monoclinic hafnium oxide, C_O–Zr_Hf complex, charge +1, spin 1/2, on the O site with 3 Hf at a mean 2.08 Å, about C1 symmetry, nucleus: Hf with 6 O at 2.07 to 2.25 Å and 1 C at 2.21 Å, 2.21 Å from the atom with the most spin | r2SCAN on HSE06 geometries (remark: the isotropic part lacks core polarization) | isotropic hyperfine coupling constant of ¹⁷⁷Hf: -18.9 MHz | ¹⁷⁷Hf anisotropic hyperfine parameter b (A∥ = a + 2b): 1.50 MHz